Computed values

| formula | system | theory | remark | mean Born effective charge of K along a [e] | mean Born effective charge of K along b [e] | mean Born effective charge of K along c [e] | mean Born effective charge of Ta along a [e] | mean Born effective charge of Ta along b [e] | mean Born effective charge of Ta along c [e] |
|---|---|---|---|---|---|---|---|---|---|
| perovskite-type KTaO3 | (111) film at +2% biaxial strain, space group Cm, pseudocubic axes a ≤ b ≤ c | PBEsol on r2SCAN+rVV10 geometries | not checked against measurements | 1.15 | 1.15 | 1.15 | 8.52 | 8.52 | 8.39 |